Computed values

beta-silicon nitride, substitutional Pd impurity at the Si site (PdSi), -1 charge state, S = 3/2, symmetry close to Cs / DD-PBE0 on HSE06 geometries (remark: the ground state is unsure) / sum of N atomic spin populations: 1.32 electrons / sum of Pd atomic spin populations: 1.55 electrons / sum of Si atomic spin populations: 0.13 electrons